Computed values

When OsRuAl4 (C2/m) (+1.2% shear deformation between [010] and [100]) is calculated with PET-MAD-S 1.6 (machine-learned potential), the energy relative to the unstrained cell is 0.928 meV/atom and the shear stress is 1.867 GPa. When TaSi5C5Sn (P3) (-1.5% uniaxial strain parallel to [11-20]) is calculated with PET-OMat-S (machine-learned potential), the energy relative to the unstrained cell is 1.983 meV/atom and the uniaxial stress, positive in tension is -3.410 GPa. We ran MACE-MPA-0 (machine-learned potential) on GeSi2 (I-4m2) ((001)-plane biaxial strain: -0.5%) and found that its energy relative to the unstrained cell is 0.403 meV/atom and its mean in-plane stress, positive in tension is -0.603 GPa. When ordered Hf0.5Ti0.5C (C2/m) ((100)-plane biaxial strain: +2.4%) is calculated with PET-OMAD-S (machine-learned potential), the energy relative to the unstrained cell is 18.06 meV/atom and the mean in-plane stress, positive in tension is 10.66 GPa. When Mo4SSeTe6 (P3m1) ((10-10)-plane biaxial strain: +3%) is calculated with rev-vdW-DF2 (remark: doubtful), the energy relative to the unstrained cell is 11.02 meV/atom. We ran PBE0+D3(BJ) on HfPtS4 (P2/m) ((001)-plane biaxial strain: +0.8%) (remark: doubtful: it includes the strain energy of another functional's geometry) and found that its energy relative to the unstrained cell is 2.112 meV/atom. We ran SevenNet-0 (machine-learned potential) on PbFe2ZrO6 (R3) (+2% uniaxial strain along [0001], other dimensions held) and found that its energy relative to the unstrained cell is 2.446 meV/atom and its uniaxial stress, positive in tension is 3.139 GPa. We ran DFT (PBE) on Ga2AsBi (P-4m2) (-2.25% biaxial strain parallel to (110), zero out-of-plane strain) and found that its energy relative to the unstrained cell is 9.605 meV/atom and its mean in-plane stress, positive in tension is -2.461 GPa. We ran DFT (PBEsol) on ordered Sn0.1Ge0.1Si0.8 (R3m) ((0001)-plane biaxial strain: +0.75%) and found that its energy relative to the unstrained cell is 1.249 meV/atom and its mean in-plane stress, positive in tension is 1.239 GPa. When hafnium silicate (R-3m) ((0001)-plane biaxial strain: -0.75%) is calculated with DFT (PBE), the energy relative to the unstrained cell is 1.192 meV/atom and the mean in-plane stress, positive in tension is -1.033 GPa. When AlB2N3 (Cmc21) ((010)-plane biaxial strain: +0.8%) is calculated with DFT (PBE), the energy relative to the unstrained cell is 1.509 meV/atom and the mean in-plane stress, positive in tension is 4.257 GPa. We ran PET-OMAD-S (machine-learned potential) on orthorhombic WSnO4 ((100)-plane biaxial strain: +2%) and found that its energy relative to the unstrained cell is 5.420 meV/atom and its mean in-plane stress, positive in tension is 3.094 GPa. When a sheet of Pt3TeS2Se3 (-1% biaxial strain in its plane) is calculated with DFT-LDA, the energy relative to the unstrained cell is 2.848 meV/atom and the mean in-plane stress, positive in tension is -1.013 N/m. We ran DFT (PBE) on CaB2PtO6 (R-3) ((10-10)-plane biaxial strain: +0.5%) and found that its energy relative to the unstrained cell is 0.231 meV/atom and its mean in-plane stress, positive in tension is 0.993 GPa. When SnSi2 (I-4m2) (-1.5% biaxial strain in the (001) plane) is calculated with DFT (PBEsol), the energy relative to the unstrained cell is 4.256 meV/atom and the mean in-plane stress, positive in tension is -1.889 GPa. We ran MACE-MPA-0 (machine-learned potential) on SrCaO2 (R-3m) (+1.2% uniaxial strain along [0001]) and found that its energy relative to the unstrained cell is 1.134 meV/atom and its uniaxial stress, positive in tension is 1.925 GPa.